Calculated properties

At the PBE+D3(BJ) level, Cr substituting for Mo in ordered Mo0.5W0.5S2 (P-6m2) (1 out of 4) (remark: doubtful) shows a substitution energy of 0.8 eV.